Calculated properties

compound	symmetry	case	experimental value	functional	remark	result
Lu₂Sn₂O₇ (lutetium stannate)	#227	-	-	HSE06	-	computed band gap 4.40 eV
MgIn₄Te₄	#166	-	-	r2SCAN+rVV10	-	density 6.10 g/cm³; energy above competing phases 57 meV/atom; cohesive energy 2.96 eV/atom; states at Fermi level 0.26 per eV per atom
C49 hafnium disilicide	-	-	-	r²SCAN	-	shear modulus 102 GPa; Young's modulus 245 GPa
Cu₂BeGeS₄	#82	-	-	r²SCAN	-	net magnetic moment 0.00 μB per atom
Pd₁₆B₃	#15	-	-	r²SCAN	−0.68 eV and −0.93 eV on other faces	adsorption energy of H less that of O by r2SCAN -0.90 eV
Y₇GeVW₇O₃₂	#1	-	-	r2SCAN+U	-	density 7.13 g/cm³; energy above competing phases 108 meV/atom
Na₃As (sodium arsenide)	#185	-	Na3As (hexagonal, P63/mmc): density = 2.328 g/cm³	HSE06	-	computed least direct gap 0.69 eV; computed band gap with spin-orbit coupling 0.60 eV; density 2.40 g/cm³; energy above competing phases -234 meV/atom
Mn₃AlC	#62	-	-	r²SCAN	-	bulk modulus 142 GPa
CaSc₄O₆	#63	(025) slab	-	RPBE	-	adsorption energy of N by RPBE -2.56 eV
Zr₄O₆(OH)₄·H₂O	#9	-	-	r²SCAN	-	volume 9.9 Å³ per atom
Ag₂Ga₂Te₃Se	#5	-	-	DD-r2SCANH with spin-orbit coupling	-	excess of the least direct gap over the band gap by DD-r2SCANH 0.00 eV
La₃Ni	#62	-	-	r2SCAN, harmonic	-	lowest optical phonon at Γ (negative if imaginary) by r2SCAN 31 cm⁻¹; highest phonon at Γ without the LO shift by r2SCAN 134 cm⁻¹; lowest phonon among the waves that double the cell (negative if imaginary) by r2SCAN 20 cm⁻¹; most imaginary phonon (negative, or 0 if there is none) by r2SCAN 0 cm⁻¹; top of the phonon spectrum by r2SCAN 134 cm⁻¹; mean phonon frequency by r2SCAN 74 cm⁻¹